DFT results

Calculations on a neutral oxygen vacancy (next to 1 Al and 2 Nb) in AlNbO$_{4}$ in No. 65 (+2% biaxial strain in the (001) plane ({001} in the parent tetragonal cell), 24-atom supercell, referenced to the pure elements) with SevenNet-l3i5 (machine-learned potential) yield a formation energy of 4.3 eV. Calculations on a neutral carbon vacancy (6-fold site) in Ga$_{4}$C$_{3}$ in No. 166 (supercell of 28 atoms, under carbon-rich conditions) with GGA-PBEsol yield a formation energy of 0.2 eV. With GGA-PBEsol, we obtain for a neutral Sn-on-Se antisite (next to 2 Sn and 1 Zr) in a sheet of Sn2ZrPtS4Se4 (36-atom cell, from the pure elements) a formation energy of 1.7 eV. With PET-MAD-S 1.6 (machine-learned potential), we obtain for a neutral aluminum vacancy (next to 8 Al, 2 Nb and 2 Ti) in TiNbAl$_{6}$ in No. 12 (24-atom cell, chemical potentials of the pure elements) a formation energy of 2.2 eV. Calculations on a neutral oxygen vacancy (site 2 of 6) in MgZn$_{5}$O$_{6}$ in No. 156 (36-atom cell, chemical potentials of the pure elements) with r²SCAN (remark: doubtful: it includes the strain energy of another functional's geometry) yield a formation energy of 4.2 eV. Calculations on neutral antisite calcium on the antimony sublattice (site 1 of 4) in BaCaSb$_{4}$ in No. 6 (24-atom cell, chemical potentials of the pure elements) with revPBE+D3(BJ) (remark: doubtful: it includes the strain energy of another functional's geometry) yield a formation energy of -0.1 eV. With GGA-PBE, we obtain for a neutral F interstitial in Sn4S7Se in R3m (24-atom cell, from the pure elements) a formation energy of -1.2 eV. With TPSS, we obtain for a neutral Cu interstitial in NaSnSb in P63mc (24-atom cell, from the pure elements) (remark: doubtful: it includes the strain energy of another functional's geometry) a formation energy of 1.0 eV. Calculations on a neutral oxygen vacancy in ZnO in No. 139 ((001) biaxial strain ε = -0.8%, 32-atom cell, Zn-rich limit) with PW91 (remark: doubtful: it includes the strain energy of another functional's geometry) yield a formation energy of 1.4 eV. With GGA-PBEsol, we obtain for a neutral zinc vacancy in Zn$_{4}$SO$_{3}$ in No. 215 (32-atom cell, chemical potentials of the pure elements) (remark: doubtful: it includes the strain energy of another functional's geometry) a formation energy of 4.5 eV. With LDA, we obtain for a neutral germanium vacancy (site 2 of 2) in GeSi$_{4}$ in No. 160 (supercell of 30 atoms, under silicon-rich conditions) (remark: doubtful: it includes the strain energy of another functional's geometry) a formation energy of 4.0 eV. With SevenNet-0 (machine-learned potential), we obtain for a neutral Ge interstitial in Mg2TiGeO6 in R3 (40-atom cell, from the pure elements) a formation energy of 6.0 eV. With rev-vdW-DF2, we obtain for a neutral Li interstitial in NbWTe4 in P-6m2 (24-atom cell, from the pure elements) a formation energy of -1.0 eV. Calculations on a neutral oxygen vacancy (site 1 of 4) in Re$_{3}$MoO$_{12}$ in No. 123 (32-atom cell, chemical potentials of the pure elements) with LDA (remark: doubtful: it includes the strain energy of another functional's geometry) yield a formation energy of 4.4 eV. With r²SCAN, we obtain for neutral antisite zirconium on the titanium sublattice (site 2 of 3) in ZrTi$_{3}$Si$_{4}$ in No. 6 (32-atom cell, chemical potentials of the pure elements) (remark: doubtful: it includes the strain energy of another functional's geometry) a formation energy of -0.2 eV. Calculations on a neutral strontium vacancy in BaSr$_{2}$O$_{3}$ in No. 164 (24-atom cell, chemical potentials of the pure elements) with GGA-PBE (remark: doubtful: it includes the strain energy of another functional's geometry) yield a formation energy of 7.0 eV. Calculations on a neutral H interstitial in alpha-Zr in P63/mmc (36-atom cell, from the pure elements) with PET-OMAD-S (machine-learned potential) yield a formation energy of -0.7 eV. Calculations on a neutral magnesium vacancy (site 1 of 3) in MgCdSSe in No. 25 (24-atom cell, chemical potentials of the pure elements) with MACE-MPA-0 (machine-learned potential) yield a formation energy of 4.1 eV. Calculations on the neutral germanium self-interstitial in Ge$_{7}$Si$_{5}$ in No. 8 (supercell of 36 atoms, under germanium-rich conditions) with GGA-PBE yield a formation energy of 3.6 eV. Calculations on a neutral Ti vacancy (11-fold site) in Ti5Ga4 in P63/mcm (36-atom cell, Ga-rich) with GGA-PBEsol yield a formation energy of 0.7 eV. With r²SCAN, we obtain for neutral antisite iron on the palladium sublattice (next to 2 Fe, 2 Mn, 6 Ni and 2 Pd) in MnFe$_{2}$Pd$_{3}$Ni$_{6}$ in No. 6 (24-atom cell, chemical potentials of the pure elements) (remark: doubtful: it includes the strain energy of another functional's geometry) a formation energy of 0.3 eV. Calculations on the neutral tin self-interstitial in α-Sn (32-atom cell, chemical potentials of the pure elements) with r²SCAN yield a formation energy of 2.5 eV. Calculations on a neutral gallium vacancy (site 2 of 2) in In$_{2}$Ga$_{2}$AlAs$_{5}$ in No. 8 (30-atom cell, chemical potentials of the pure elements) with GGA-PBEsol (remark: doubtful) yield a formation energy of 2.9 eV. Calculations on a neutral K vacancy in KCuNb2O6 in R32 (40-atom cell, from the pure elements) with MACE-MPA-0 (machine-learned potential) yield a formation energy of 2.0 eV. Calculations on a neutral barium vacancy in BaPd$_{2}$As$_{2}$ in No. 10 (30-atom cell, chemical potentials of the pure elements) with GGA-PBEsol yield a formation energy of 4.0 eV. With WC, we obtain for a neutral tungsten vacancy in TaWTe$_{4}$ in No. 187 (24-atom cell, chemical potentials of the pure elements) (remark: doubtful: it includes the strain energy of another functional's geometry) a formation energy of 2.5 eV. With r2SCAN+D3(BJ), we obtain for a neutral strontium vacancy in Sr$_{2}$TiSnO$_{6}$ in No. 87 (30-atom cell, chemical potentials of the pure elements) (remark: doubtful: it includes the strain energy of another functional's geometry) a formation energy of 10.2 eV. Calculations on neutral copper in an interstitial position in MgCdZn$_{4}$O$_{6}$ in No. 146 (24-atom cell, chemical potentials of the pure elements) with PBEsol+D3 (remark: doubtful: it includes the strain energy of another functional's geometry) yield a formation energy of 3.6 eV. Calculations on a neutral oxygen vacancy (5-fold site) in KLiMnO$_{2}$ in No. 12 (30-atom cell, chemical potentials of the pure elements) with RPBE (remark: doubtful: it includes the strain energy of another functional's geometry) yield a formation energy of 5.1 eV. Calculations on neutral antisite germanium on the silicon sublattice in Ni$_{4}$GeSi in No. 31 (24-atom cell, chemical potentials of the pure elements) with GGA-PBEsol yield a formation energy of 0.8 eV. Calculations on a neutral Al vacancy (site 2 of 2) in Y2AlN3 in R3 (24-atom cell, from the pure elements) with MACE-MPA-0 (machine-learned potential) (remark: doubtful: it relaxed to a cell whose proportions differ from the given one's by over 8%) yield a formation energy of 6.1 eV. With r2SCAN+D3(BJ), we obtain for a neutral In vacancy (site 1 of 7) in In7AlAs6Sb2 in Pm (32-atom cell, from the pure elements) (remark: doubtful: it includes the strain energy of another functional's geometry) a formation energy of 3.7 eV.